First-principles data

compound  symmetry  case  experimental value  functional  remark  result
GeSc2Te4  I-4m2  (100) surface, 8.9 Å film  -  DFT-LDA  -  CBM depth below vacuum 4.49 eV
rhombohedral Ga2PAs(11-20)  #160  slab thickness = 3.9 Å  -  DFT-LDA  -  CBM depth below vacuum 3.97 eV
tetragonal Zr2TaC3(001)  #139  slab thickness = 13.8 Å  -  GGA-PBE  doubtful: it includes the strain energy of another functional's geometry  surface energy per unit area 1.48 J/m²
Pd3In2PCl  R3m  neutral Cl vacancy, 28-atom cell, from the pure elements  -  PET-MAD-S 1.6 (machine-learned potential)  -  formation energy 1.90 eV
orthorhombic KHg2(110)  #74  slab thickness = 8.6 Å  -  DFT-LDA  -  workfunction 3.11 eV
rhombohedral GaAlO3(10-11)  #148  slab thickness = 4.1 Å  -  GGA-PBE  -  surface energy per unit area 1.08 J/m²
tetragonal zirconium titanate(001)  #88  slab thickness = 5.2 Å  -  GGA-PBEsol  -  surface energy per unit area 1.02 J/m²
rhombohedral SbVC2  #160  two-dimensional (2D) nanosheet, 3 monolayers  -  PBE+D3(BJ)  doubtful: the gap is so narrow that the bands may be crossed or inverted  calculated bandgap 0.02 eV
rhombohedral Ta2BP(11-20)  #166  slab thickness = 6.7 Å  -  r2SCAN meta-GGA  -  surface energy per unit area 2.58 J/m²
GaBP2  R3m  Cd substituting for Ga, 14.3% Cd  -  GGA-PBEsol  -  lattice parameter a 3.491 Å; lattice parameter c 17.89 Å; mean distance between the dopant and its 4 nearest neighbours 2.397 Å; relative change in volume per atom 0.760 %
tetragonal GeC3  #115  -  -  MACE-MPA-0 (machine-learned potential)  -  maximum zone-centre vibrational frequency of the computational cell 886.3 cm-1
fluorite-type PtIn2(111)  -  slab thickness = 14.9 Å  -  GGA-PBE  -  DOS near EF (about ±0.2 eV) 0.420 states/eV per atom
orthorhombic RbNaLi2O2(100)  #31  slab thickness = 6.9 Å  -  HSE06@PBE  -  calculated smallest valence-to-conduction band gap at the same k-point 2.818 eV
monoclinic Sc2In2AlN5  #12  -  -  MACE-MPA-0 (machine-learned potential)  -  shear modulus (VRH average) 107.9 GPa; VRH-averaged elastic modulus E 270.7 GPa; ν (Hill average) 0.254; longitudinal sound velocity vl (polycrystalline) 7.396 km s⁻¹; S-wave velocity of the polycrystalline material 4.245 km s⁻¹; Debye temperature derived from elastic moduli 621.0 K
HfSe  P-6m2  (11-20) surface, 8.7 Å film  -  DFT-LDA  -  DOS near EF (about ±0.2 eV) 0.657 states/eV per atom
orthorhombic HfZrSi2(010)  #26  slab thickness = 10.6 Å  -  GGA-PBE  -  workfunction 3.86 eV
zinc-blende aluminum monophosphide  #216  -  Debye temperature = 687 K (300 K)  CHGNet 0.3.0 (machine-learned potential)  -  longitudinal sound velocity vl (polycrystalline) 6.715 km s⁻¹; S-wave velocity of the polycrystalline material 1.795 km s⁻¹; Debye temperature derived from elastic moduli 221.2 K
tetragonal NaAlSi  #129  Al-site Sn (Sn_Al), on 1 of 8 sublattice sites  -  GGA-PBEsol  -  DOS near EF (about ±0.4 eV) 0.177 states/eV per atom
β-Si3N4  P63/m  neutral Si vacancy, 28-atom cell  undoped Si3N4 (amorphous): band gap = 5.0 eV (298 K)  HSE03  -  calculated largest spacing between adjacent energy levels near the Fermi level 4.204 eV; calculated energy gap between occupied and unoccupied states 0.000 eV; cell spin magnetic moment 2.001 μB; largest single-site spin moment (m_max) 0.772 μB
rhombohedral octalithium plumbate  #148  neutral vacancy on the O sublattice (V_O), 30-atom supercell, elemental reference states  -  vdW-DF-cx  -  formation energy 3.56 eV
Ga2NAs  P-4m2  -  -  GGA-PBEsol  -  lattice parameter a 3.596 Å; lattice parameter c 5.074 Å
rhombohedral B2CTe  #160  Te-site Se (Se_Te), on 1 of 7 sublattice sites  -  rVV10  -  DOS near EF (about ±0.4 eV) 0.204 states/eV per atom
IrCu  P-6m2  (11-20) surface, 5.3 Å film  -  GGA-PBEsol  -  surface energy per unit area 2.56 J/m²
monoclinic Ga2AlAs2Sb  #8  Sb-site Bi (Bi_Sb), on 1 of 6 sublattice sites  -  HSE06@PBE  -  calculated largest spacing between adjacent energy levels near the Fermi level 0.971 eV; calculated energy gap between occupied and unoccupied states 0.971 eV